DFT results

crystal  space group  system  method  remark  result
cubic Be27S26  No. 216  -  DFT (r2SCAN)  -  ΔHf -1.14 eV per atom
LiBaAl3N4  I41/a  -  G0W0@r²SCAN  -  calculated Eg,dir − Eg (G0W0, no excitonic effects) 0.16 eV
MgMnO2  R-3m  -  r²SCAN+U  -  G 94 GPa; Young's modulus 236 GPa
majindeite (Mg2Mo3O8)  -  (10-12) face  r²SCAN+U+rVV10  may be polar  surface energy 1.72 J/m2
Ag3Al5S9  Cc  -  DFT (r2SCAN)  -  r2SCAN high-frequency relative permittivity 5.17
monoclinic ReCo2Ni2  No. 12  -  DFT (r2SCAN)  -  ΔHf 0.07 eV per atom
Y5TaWO12  P-1  (01-1) surface  DFT (r2SCAN)  -  valence band maximum below the vacuum level 3.60 eV
rhombohedral Mg3RuI8  No. 166  -  HSE06+D3  -  magnetization M 0.00 μB per atom
triclinic BiVWO7  No. 2  -  r²SCAN+rVV10  -  B0 71 GPa
tetragonal Zn2SiO4  No. 122  -  DFT (r2SCAN)  -  r2SCAN high-frequency relative permittivity 3.22
orthorhombic BaSiSe3  No. 62  (1 0 0) face  DFT (r2SCAN)  -  surface energy 0.38 J/m2
tetragonal HfTaC2  No. 129  -  DFT (r2SCAN)  -  magnetization M 0.00 μB per atom
trigonal Ti3In2C2  No. 164  -  DFT (r2SCAN)  -  ΔHf -0.74 eV per atom
MgIn2S4  Fd-3m  -  r²SCAN+rVV10  -  Eb (hydrogenic donor) 50.9 meV; orbit radius of a donor electron in the hydrogenic model 12.6 Å; static relative permittivity εr screening a point charge 11.2
cubic Sr2Pd6Si  No. 225  (2 1 1) face  DFT (r2SCAN)  perhaps lowered by a distortion  surface energy 1.23 J/m2
Sc3Ge6SbTe12  P-1  (10-1) surface, slab: large  the study of adsorption in HSE06 (starting from r²SCAN+rVV10's structures)  -  CO adsorption energy (HSE06) -0.55 eV